Calculations on C17H17O2N (No. 2) with HSE yield a theoretical lowest direct bandgap of 3.91 eV.
With r²SCAN, we obtain for barium metaplumbate (BaPbO3) (No. 74) a modulus of elasticity in shear of 40 GPa and a modulus of elasticity of 109 GPa.
With r²SCAN, we obtain for Y2PtGa3 (Cm) a cell volume per atom of 20 A^3/atom.
With r²SCAN+U, we obtain for NiAsO3 (No. 146) a cell volume per atom of 10 A^3/atom.
Calculations on Ba4Y2Fe2O11 (No. 26) with r²SCAN yield a maximum magnetic moment on an individual atom of 3.00 Bohr magnetons, a net magnetization of 0.00 T and a ferromagnetic stabilization energy relative to the lowest competing magnetic order of -4 meV per magnetic atom.
With HSE, we obtain for MgNi2O4 (No. 141) a theoretical VBM–CBM gap of 2.0 eV.
With HSE, we obtain for InAsSe (No. 62) a theoretical VBM–CBM gap of 1.3 eV.
Calculations on CuFe2GaTe4 (No. 121) with HSE yield a theoretical lowest direct bandgap of 1.80 eV.
In the lab, LiUO3 (R3c) shows a formation enthalpy of -1522.3 kJ/mol (298.15 K, solution calorimetry). Calculations on LiNbO3-type LiUO3 with r²SCAN yield a ΔEf of -3.2 eV/atom.
With r²SCAN, we obtain for BeSiAsP(1 0 2) surface (No. 24) a surface energy of 1.1 J/m2.
With HSE, we obtain for HgInPSe (No. 160) a theoretical VBM–CBM gap of 0.6 eV.
With rev-vdW-DF2, we obtain for Sc2PbS (No. 194) a calculated density of 6.49 g cm⁻³, an energy relative to competing phases of 5 meV per atom and a total density of states (TDOS) at EF of 0.60 per eV per atom.
With r²SCAN, we obtain for Cd2ZnO3(1 0 0) surface (No. 44) an ionization potential of 5.8 eV.
With r²SCAN, we obtain for YNb2Fe9 (No. 166) a net magnetization of 1.5 Bohr magnetons per atom.
With r²SCAN, we obtain for the (001) surface of LiY2GaO (P4/mmm) a surface energy of 1.3 J/m2.
Calculations on Zn8Te7S (No. 216) with r²SCAN+rVV10 yield a ΔEf of -0.6 eV/atom.